Computed values

At the r2SCAN meta-GGA level, SrCaLaBiO6 (space group Pc) shows a magnetic moment of 0.00 μB per atom.
According to r2SCAN meta-GGA, CaZn2N2 (space group P-3m1) has a magnetic moment of 0.00 μB per atom.
According to r²SCAN+rVV10, La$_{3}$AgSnSe$_{7}$ (space group #173) has a magnetic moment of 0.00 μB per atom.
At the r²SCAN+U level, CaMgO2 (space group R-3m) shows a magnetic moment of 0.00 μB per atom.
At the r²SCAN+rVV10 level, CuHg$_{2}$BSe$_{4}$ (space group #121) shows a magnetic moment of 0.00 μB per atom.
At the r²SCAN+rVV10 level, NbFeSi (space group Pnma) shows a magnetic moment of 0.00 μB per atom.
According to r2SCAN meta-GGA, Zr$_{2}$TcIn (space group #225) has a magnetic moment of 0.00 μB per atom.
At the r²SCAN+rVV10 level, AcHgTl (space group P63/mmc) shows a magnetic moment of 0.00 μB per atom.
At the r²SCAN+rVV10 level, yttrium orthovanadate (YVO$_{4}$) (space group #141) shows a magnetic moment of 0.00 μB per atom.
According to HSE06 hybrid DFT, zinc(II) selenide (ZnSe) has a magnetic moment of 0.00 μB per atom.
According to optB86b-vdW, terbium monobromide (TbBr) (space group #166) (remark: 4f moments left out) has a magnetic moment of 0.00 μB per atom.
According to r2SCAN meta-GGA, Sr5NbN5 (space group Pbcm) has a magnetic moment of 0.00 μB per atom.
According to r2SCAN meta-GGA, CaCoC (space group #14) has a magnetic moment of 0.00 μB per atom.
According to r²SCAN+rVV10, Nb3Si2 (space group P4/mbm) has a magnetic moment of 0.00 μB per atom.
At the r2SCAN meta-GGA level, NaTlO$_{2}$ (space group #166) shows a magnetic moment of 0.00 μB per atom.
According to r2SCAN meta-GGA, La$_{2}$BiO$_{5}$ (space group #14) has a magnetic moment of 0.00 μB per atom.